Computed values

- ordered Ba0.5Sr0.25Ca0.25TiO3 (I4/mmm, No. 139), -1% biaxial strain in the (110) plane: PET-OMAD-S (machine-learned potential) energy difference ΔE with respect to the unstrained lattice 2.673 meV/atom, average in-plane stress (tensile positive) -3.639 GPa
- YSc2N3 (P-3m1, No. 164), -4.5% biaxial strain in the (0001) plane, other dimensions held: MACE-MPA-0 (machine-learned potential) energy difference ΔE with respect to the unstrained lattice 79.57 meV/atom, average in-plane stress (tensile positive) -24.76 GPa